Simulation summary

Compound & Symmetry & Theory & Result \\
\hline
Ag2CdSiTeS3 & Cm, no. 8 & r2SCAN & heat capacity per unit mass at constant volume and 298 K 0.314 J g⁻¹ K⁻¹ \\
scandium carbodiimide & C2/m, no. 12 & r2SCAN & frequency ω of the strongest infrared-active mode 2102 1/cm; IR intensity of the most intense mode 12095 km/mol; total intensity of the IR-active modes 19824 km/mol; highest polar longitudinal optical phonon frequency 2265 1/cm \\